Computed values

Mo(111) with adsorbed cyclo-C(CCH$_2$)CHCH(O)CHCHCH
functional: rev-vdW-DF2
net adsorbate charge (Bader partitioning of the electron density): -1.99 e
work function change upon adsorption at one adsorbate per 1.2 nm²: -0.22 eV
wavenumber of the stiffest harmonic adsorbate mode: 3120 cm⁻¹

Ni(EtCp) adsorbed on Ni(111)
functional: rev-vdW-DF2
net adsorbate charge (Bader partitioning of the electron density): 0.16 e
work function change upon adsorption at one adsorbate per 0.85 nm²: -0.94 eV
wavenumber of the stiffest harmonic adsorbate mode: 3152 cm⁻¹

HCl adsorbed on a bare amorphous InGaZnO$_4$ slab, intact molecule, surface coverage 0.86 nm^-2
functional: r2SCAN+rVV10
remark: one small patch, and a learned potential made the glass; at best metastable, as a reacted form is lower in r2SCAN+rVV10
Bader net charge on the adsorbed molecule or its fragments: -0.06 e
vacuum level shift upon adsorption: 0.43 eV

Rh(111) with adsorbed cyclo-C(CH$_3$)(O)CHCHCHCH
functional: rev-vdW-DF2
net adsorbate charge (Bader partitioning of the electron density): -0.52 e
work function change upon adsorption at one adsorbate per 1.01 nm²: -0.77 eV
wavenumber of the stiffest harmonic adsorbate mode: 3058 cm⁻¹